SrCa2IrO5 [Immm] by DFT (r2SCAN) => effective mass of holes in the a direction 0.18 m0, b-axis hole effective mass 4.1 m0
tetragonal TiVGa2 [P4/mmm] by DFT (r2SCAN) => interband imaginary permittivity ε″ at 3 eV 15, interband imaginary permittivity ε″ at 5 eV 11
tetragonal Zr3Ru2Cu [P4/mmm] by DFT (r2SCAN) => interband imaginary permittivity ε″ at 0.5 eV 48, interband imaginary permittivity ε″ at 0.75 eV 36, interband imaginary permittivity ε″ at 1 eV 33, interband imaginary permittivity ε″ at 1.25 eV 33, interband imaginary permittivity ε″ at 1.5 eV 34, interband imaginary permittivity ε″ at 2 eV 21
Y2Se5 [Cmcm] by r2SCAN+rVV10 => V/N 22.9 Å3/atom